{"formula": "tetragonal YMnB", "sg": "P4/nmm, No. 129", "xc": "r²SCAN+rVV10", "reflectance (450 nm) [%]": 37, "reflectance (550 nm) [%]": 41, "reflectance (633 nm) [%]": 46, "reflectance (650 nm) [%]": 47}
{"formula": "orthorhombic Y₇SiSe₅", "sg": "Cmcm, No. 63", "xc": "r²SCAN", "nearest neighbours (Y–Se) [Å]": 2.79, "nearest neighbours (Y–Si) [Å]": 2.88}
{"formula": "orthorhombic BaCaZr₂O₆", "sg": "Cmmm, No. 65", "xc": "r²SCAN", "shear modulus [GPa]": 93.2, "Young's modulus [GPa]": 233, "Poisson ratio": 0.25, "density [g/cm³]": 5.35, "hydrostatic bulk modulus [GPa]": 155, "universal anisotropy index": 0.15}
{"formula": "orthorhombic La₂Ni₄Zn₅", "sg": "Fmmm, No. 69", "xc": "r²SCAN", "wavelength (dip in reflectance) [nm]": 570, "reflectance (dip in reflectance) [%]": 49}